half-Heusler ScAuSn [F-43m, #216] | DFT-PBE | net magnetic moment 0.00 μB per atom
CsNaTiS3 [Cmcm] | r2SCAN+rVV10 | net magnetic moment 0.00 μB per atom
Cs₂MgCo₂Se₄ [P4₂/nnm, #134] | r2SCAN+rVV10 | density 4.86 g/cm³ | energy above competing phases 51 meV/atom | cohesive energy 3.64 eV/atom
Ba₂HfMoO₆ [I4/mmm, #139] | r2SCAN+U | largest atomic moment 1.08 μB | magnetisation 0.00 T | lead of parallel spins over the best other order -43.6 meV per magnetic atom